Computed values

HCOOH adsorbed on Mo(321) was studied in detailed balance with unit sticking on optB88-vdW//rev-vdW-DF2 (remark: the same calculation in rev-vdW-DF2 missed its lab check on binding energies), where its log10(k$_{d}$/s⁻¹) for desorption at 200 °C equals -1.1, its log10(k$_{d}$/s⁻¹) for desorption at 300 °C equals 2.1 and its log10(k$_{d}$/s⁻¹) for desorption at 400 °C equals 4.2.